Task: estimate the PBE result for LaNiAl [P-62m].
Answer: D(E) averaged from about 0.2 eV below to about 0.2 eV above EF 0.742 states/eV per atom

Q: What does LDA give for Ge2SbScTe5 [P3m1, #156] (+1% biaxial strain in the (0001) plane)?
A: The volume is 28.3 Å3/atom.

Task: estimate the LDA result for Mo2Se3Te [P3m1, #156] (+1.5% uniaxial strain along [0001], other dimensions held).
Answer: E(ε) − E(0) 0.893 meV per atom and uniaxial tensile stress (negative in compression) 0.872 GPa

Q: What does PBE give for Ag3Cu3In2 [Pm]?
A: The calculated Eg is 0.00 eV.

Q: What does PBE give for Cu4Zn4AsP3 [P-43m]?
A: The volume is 15.8 Å3/atom.

Q: What does PBEsol give for HfO8Zr3 [Pmm2, #25]?
A: The electron effective mass is 0.78 m0.

Q: What does PBEsol give for NbIr3 [Pm-3m]?
A: The elastic tensor component C44 is 269.8 GPa, the Poisson's ratio (Voigt–Reuss–Hill average) is 0.236, the longitudinal wave speed cL in a polycrystal is 5.809 km s⁻¹, the polycrystalline transverse sound velocity is 3.415 km s⁻¹ and the θD^el is 460.9 K.

Q: What does r²SCAN+rVV10 give for cubic perovskite PbMoO3 [Pm-3m] (at 2 GPa)?
A: The D(E) averaged from about 0.2 eV below to about 0.2 eV above EF is 0.394 states/eV per atom.

Q: What does bond-order (force field) give for Cd2Te3Zn [I-4m2, #119] (-2% uniaxial strain along [001])?
A: The volume is 31.6 Å3/atom.

Q: What does SevenNet-0 (machine-learned potential) give for GeN4Sn2 [Pm, #6]?
A: The lowest ω_opt(Γ) (< 0 if imaginary) is 37.86 1/cm.

Q: What does PBEsol give for AgIn2NiPd [P3m1, #156] (+1.5% biaxial strain in the (0001) plane)?
A: The volume is 18.1 Å3/atom.

Q: What does EAM (force field) give for Mo2Ti [Fmmm, #69] (+1.5% biaxial strain in the (010) plane)?
A: The volume is 16.5 Å3/atom.

Q: What does PET-MAD-S 1.6 (machine-learned potential) give for Zn8S5Se3 [P3m1] (+1% biaxial strain in the (0001) plane)?
A: The E(ε) − E(0) is 1.803 meV per atom and the average of the two in-plane principal stresses (tension taken as positive) is 1.378 GPa.

Task: estimate the PBEsol result for MnCoGeSi [P21] (remark: doubtful).
Answer: magnetization M 0.37 Bohr magnetons per atom

Q: What does PBEsol give for lutetium hafnate [Fd-3m, #227] (on the lattice of Lu2Ti2O7)?
A: The average nearest-neighbor distance is 2.042 Å and the average distance from the Hf site to its 6 nearest neighbors is 2.002 Å.

Q: What does AM05 give for CrMoN2 [P4/mmm, #123]?
A: The magnetization M is 0.52 Bohr magnetons per atom.